Computed values

According to PBE+D3, ordered Ga0.5In0.25Al0.25As (space group P3m1) has an average volume per atom of 25.0 A^3/atom.
At the PBEsol level, Ba3ZrHf2O9 (space group P4/mmm) shows an average volume per atom of 14.5 A^3/atom.